First-principles data

* ZnAl₂GeAs₄(102) slab (I-42m): r2SCAN meta-GGA ionization energy 5.36 eV